amorphous In-Ga-Zn-O (In:Ga:Zn = 1:3:2), O atom (bonded to 2 Ga and 1 Zn; 2.79 Å from the defect) at an O vacancy holding two H (charge +2; as one H on metal and a hydroxyl; the missing O was bonded to 2 Ga and 1 Zn; nearest metals Ga at 1.9 Å, Ga at 2.0 Å, Zn at 2.9 Å, Ga at 3.3 Å and Ga at 3.3 Å)
functional: HSE06 on r²SCAN geometries
remark: such values missed their lab check; a learned potential made the glass
¹⁷O NMR quadrupolar coupling parameter C_Q: 5.37 MHz

Mo at the [1-210](10-13) STGB in hcp Ru (tilt axis [1-210], boundary plane (10-13)), area per solute atom of 0.67 nm²
functional: DFT-r2SCAN
remark: not checked against measurements; the host has moments that may be an artifact
free-surface segregation energy, ΔE_seg^FS, relative to substitutional solute in bulk Ru, with the solute where cleavage leaves it (negative = segregation favored): -0.03 eV

reaction MoI4(g) → Mo(s) + 4 I(g)
functional: r²SCAN+rVV10//rev-vdW-DF2
remark: this method missed its lab check, putting depositions too far uphill
ΔE_el for the reaction: 5.72 eV
reaction Gibbs energy at 200 °C with all gaseous species at partial pressures of 1 bar: 4.37 eV
reaction Gibbs energy at 300 °C with all gaseous species at partial pressures of 1 bar: 4.09 eV
reaction Gibbs energy at 400 °C with all gaseous species at partial pressures of 1 bar: 3.80 eV

an isolated pair of neutral Ne and Au atoms, lowest electronic state found, relative to the separate atoms
functional: scalar-relativistic PBE0
remark: not checked against measurements
interaction energy at a separation of 0.6 Å: 659.4 eV
interaction energy at a separation of 0.7 Å: 385.3 eV
interaction energy at a separation of 0.8 Å: 235.0 eV
interaction energy at a separation of 0.9 Å: 146.8 eV
interaction energy at a separation of 1 Å: 92.92 eV
interaction energy at a separation of 1.1 Å: 59.48 eV

vacancy–adatom pair (V_Mo with an adjacent H adatom) in isolated single-layer 2H-MoTe2
functional: DFT-HSE06
q_max (stable charge states): 1 e
lower limit of the stable charge-state range: -1 e

vapor-phase conversion of Ni(CH2CHCH2)2 and BH3 into NiH(CH2CHCH2) and BH2CH2CHCH2 by exchange of ligands
functional: collision-limit rate theory on ωB97M-V//ωB97X-D3(BJ)
remark: not checked against measurements; no saddle was found, and the real rate may be far lower
upper bound on log10(k_∞/cm³ molecule⁻¹ s⁻¹) at 100 °C: -22.5
upper bound on log10(k_∞/cm³ molecule⁻¹ s⁻¹) at 200 °C: -19.1
upper bound on log10(k_∞/cm³ molecule⁻¹ s⁻¹) at 300 °C: -16.9
upper bound on log10(k_∞/cm³ molecule⁻¹ s⁻¹) at 400 °C: -15.4

amorphous In-Ga-Zn oxide (In:Ga:Zn = 2:3:1), O atom (bonded to 1 In, 1 Ga and 1 Zn; 2.08 Å from the defect) at an O vacancy holding two H (charge +2; as one H on metal and a hydroxyl; the missing O was bonded to 2 In, 1 Ga and 1 Zn; nearest metals Ga at 1.8 Å, In at 2.2 Å, Zn at 2.5 Å, In at 2.5 Å and In at 3.6 Å)
functional: HSE06 on r²SCAN geometries
remark: such values missed their lab check; a learned potential made the glass
¹⁷O NMR quadrupolar coupling parameter C_Q: 4.53 MHz

intrinsic stacking fault on (111) in a random diamond-cubic Ge0.833Sn0.167 alloy, no segregation
functional: DFT-r2SCAN
expansion perpendicular to the fault plane: 0.034 Å

O at an interstitial site in amorphous In-Ga-Zn oxide (In:Ga:Zn = 4:1:1 at. ratio), at a site where it rests at charge 0 as a peroxide ion, with O bonded to In at 2.12 Å, Ga at 2.18 Å, and O bonded to Zn at 1.97 Å, In at 2.12 Å
functional: DFT-r2SCAN
remark: a learned potential made the glass; not checked against measurements, and a related check on crystals missed; a single hole may be bound too weakly; one site in one model; includes a lasting rearrangement of the glass; a lower form of another sort isn't counted
effective correlation energy U_eff: -0.35 eV

single NbOBr2 sheet adopting the NbOI2 crystal structure, under +1% biaxial strain, relaxed from a polar initial structure
functional: r²SCAN+rVV10
remark: not checked against measurements
valence band maximum relative to the vacuum above (at X): -5.936 eV
CB edge position (Y point) vs. top vacuum level: -4.794 eV

adsorbate-free W(110) surface, ordered monolayer of the thiol C8H18S (R-SH → RS* + ½ H2, R = octyl), 3.54 molecules per square nanometre, with 1 in the computational cell
functional: BEEF-vdW on rev-vdW-DF2 geometries
remark: this kind of calculation missed its lab check; such changes were mostly too negative
Φ_coated − Φ_uncoated: -2.04 eV

diffusion of the interstitial H along the Σ3 (112)[1-10] symmetric tilt grain boundary in CsCl-type RhAl
functional: DFT-PBEsol
remark: not checked against measurements
activation energy for migration along [1-10]: 0.85 eV
activation energy for migration along [11-1]: 0.95 eV
minimum migration barrier over directions, relative to the bulk value: 0.49 eV
migration barrier in the easiest direction minus the bulk's, plus the segregation energy: -0.48 eV

gas-phase ion-pair formation e⁻ + YCl2(NHMe) → YCl(NHMe)⁺ + Cl⁻ + e⁻
functional: PBE0-D3(BJ)//ωB97X-D3(BJ)
remark: not checked against measurements
thermochemical threshold at 0 K: 7.68 eV

alpha-Al2O3, nitrogen-nitrogen pair (N_O–N_O), charge -1, spin 1/2, about C1 symmetry, nucleus: Al with 2 N at 1.84 to 1.99 Å and 4 O at 1.87 to 2.09 Å, 1.99 Å from the atom with the most spin
functional: DFT-HSE06
N↑ − N↓ in the atom's Voronoi cell: 0.000 electrons
local s-channel spin population (PAW-sphere projection): -0.003 electrons
atomic d spin population ρ_d (PAW sphere): 0.004 electrons

amorphous In-Ga-Zn-O (In:Ga:Zn = 1:1:2), Ga atom (with a share of the trapped electrons; neighbours O at 1.86, 1.93 and 1.99 Å; nearest metal Zn at 2.39 Å; 4.5 Å from the defect) at an O vacancy holding one H (charge -1; as H on metal; the missing O was bonded to 1 Ga and 2 Zn; nearest metals Zn at 1.6 Å, Zn at 1.9 Å, Ga at 2.0 Å, Zn at 2.9 Å and Ga at 3.3 Å)
functional: DFT-r2SCAN
remark: a learned potential made the glass; it may ionize in a larger cell; metals trap two of the electrons, and in HSE06 such forms are almost never as stable as charge +1
change in s-orbital occupation in the atomic sphere relative to the same atom in the defect-free structure: 0.12

bare amorphous InGaZnO4, surface Zn atom (bonded to 3 O; 1.4 Å below the adsorbate-free surface's top heavy atom) beside reacted H2O (split into OH (on Ga and In) and H (on O)), coverage 0.86 per nm²
functional: PBEsol ΔSCF on r²SCAN+rVV10 geometries
remark: its lab check passed, but had no case like this; one small patch, and a learned potential made the glass; other products may be lower
zinc 2p3/2 core-electron binding energy shift (ΔCEBE) from the same level in the substrate: 1.05 eV

bare Ir(111), reaction N2H4 → NHNH2* + H* (dissociative adsorption), 1.02 nm² cell
functional: r²SCAN+rVV10
remark: not checked against measurements
adsorption energy of the reactant before it reacts (negative values mean binding): -1.85 eV
reaction energy ΔE, separated reactants → product: -1.73 eV
reaction energy relative to the separated reactants, product at the best site found: -2.16 eV

isolated neutral Zn–Os diatomic system, zero of energy at infinitely separated atoms, lowest electronic state obtained
functional: scalar-relativistic r²SCAN
remark: not checked against measurements
interaction energy at a separation of 0.35 Å: 7954.9 eV
interaction energy at a separation of 0.4 Å: 5384.5 eV
interaction energy at a separation of 0.45 Å: 3777.5 eV
interaction energy at a separation of 0.5 Å: 2715.4 eV
interaction energy at a separation of 0.6 Å: 1435.1 eV
interaction energy at a separation of 0.7 Å: 779.2 eV

the gas-phase dissociation SnH2Me → SnHMe + H
functional: r²SCAN-D4//ωB97X-D3(BJ)
remark: not checked against measurements
BDE at 0 K: 2.11 eV

SrF2(111) surface, reaction Sr(OCH3)* + F* → Sr vacancy + SrF(OCH3)(g) at a top Sr atom (originally bonded to 7 F), 1.29 nm² supercell
functional: RPBE//r²SCAN+rVV10
remark: not checked against measurements
desorption energy (E_des) of the etch product: 4.78 eV

Cu monomer on Cu(100), unreacted with the surface
functional: DFT-PBEsol
remark: the same calculation in r2SCAN+rVV10 missed its lab check
binding energy relative to the free atom (positive = bound): 3.36 eV

TiN(111) with θ(O) = 1 at the next N sites and θ(H) = 1/3 on top of the O, MoO2Br2 adsorbed, surface cell area 0.93 nm²
functional: r²SCAN+rVV10
remark: crowded by its periodic images; the adsorbed molecule is an ion
Δμ per cell on adsorption (positive for positive end outward): -0.94 e Å
work function change ΔΦ on adsorption: 1.84 eV
ZPE correction to the adsorption energy: -0.05 eV
harmonic entropy change of adsorption, ΔS_ads(250 °C, 1 bar): -184 J/(mol K)

MoCl(NH2)⁻ formation by electron attachment to gas-phase MoOCl(NH2) with loss of a neutral oxygen atom
functional: CCSD(T)//ωB97X-D3(BJ)
remark: not checked against measurements; a large triples correction; a ground state's spin is unsure
thermochemical threshold at 0 K: 5.40 eV

a-HfO2 with an OH site density of 6.7 sites/nm², reaction O-H* + hexyne → O-(hexyne·H)* (hexyne = 3-hexyne), surface cell area 1.19 nm²
functional: optB88-vdW//r²SCAN+rVV10
remark: r2SCAN+rVV10 missed its lab check on barriers; a lower path may exist; one patch of a glass that a learned potential made
reaction barrier from the adsorbed state: 1.70 eV
transition-state level, with the zero of energy at the separated reactants: 0.69 eV